Simulation summary

When Al substituting for Si in TiRuSi (Pnma) (25% Al) is calculated with DFT-PBE (remark: doubtful: the average over energy may be far from the value at the Fermi level itself, and can even change the other way), the electronic DOS in a window of about ±0.4 eV centered on the Fermi energy is 0.586 states/eV per atom.
When the point defect N_C in HfC (I4/mmm, #139) (under +1% of biaxial strain in the (001) plane, 25% N) is calculated with DFT-PBE, the electronic DOS in a window of about ±0.4 eV centered on the Fermi energy is 0.176 states/eV per atom.
We ran DFT-r2SCAN on the (010) surface of PbSnS2 (Amm2) (4.1 Å film) and found that its mean nearest-neighbour distance is 2.618 Å, its extent of the slab's atomic coordinates along the surface normal is 3.443 Å and its minimum distance between any two atoms is 2.549 Å.
We ran DFT-PBE on TaNbAsP(010) (Imm2, #44) (5.1 Å film) and found that its surface formation energy is 2.52 J m⁻².
We ran WC on the point defect v_N⁰ (next to 4 Hf and 2 Ti) in HfTiN (Cmmm, #65) (24-atom cell) and found that its electronic DOS in a window of about ±0.4 eV centered on the Fermi energy is 0.571 states/eV per atom.
When chalcostibite CuSbS2 is calculated with PBEsol0, the computed largest Eg near the Fermi energy is 2.213 eV and the computed energy separation between the highest filled and lowest empty states is 2.213 eV. Experiment gives it a band gap of 1.5 eV (direct, p-type).
We ran DFT-PBEsol on AlCu(110) (P4/mmm, #123) (9.8 Å film) and found that its mean nearest-neighbour distance is 2.561 Å, its extent of the slab's atomic coordinates along the surface normal is 8.155 Å and its minimum distance between any two atoms is 2.511 Å.
We ran PET-OMat-S (machine-learned potential) on TaNi3(100) (Pmmn, #59) (4.3 Å film) and found that its surface formation energy is 2.25 J m⁻².
When hcp Pd(10-10) (P63/mmc, #194) (18.8 Å film) is calculated with DFT-PBEsol, the electronic DOS in a window of about ±0.2 eV centered on the Fermi energy is 2.226 states/eV per atom.
When FeMo (Pm-3m, #221) is calculated with DFT-PBE, the net magnetic moment μ is 0.99 μ_B/atom.
We ran PBE+D3(BJ) on Ga4AlAs2P2Sb (Cm, #8) and found that its computed Eg is 0.70 eV.
When a sheet of Hf2Zr2Se5Te3 (Pm, #6) (2 layers) is calculated with PBE+D3(BJ), the computed Eg is 0.00 eV.